Q: What does DFT-LDA give for NbW3Rh4Ni8 (I4/mmm) (remark: doubtful: it includes the strain energy of another functional's geometry)?
A: The ΔE_mix vs. P4/mmm WRhNi2 and P4/mmm NbRhNi2 is 2.317 meV/atom.

Task: estimate the WC result for Ni4Rh2WNb (No. 65) (remark: doubtful: it includes the strain energy of another functional's geometry).
Answer: ΔE_mix vs. P4/mmm WRhNi2 and P4/mmm NbRhNi2 6.261 meV/atom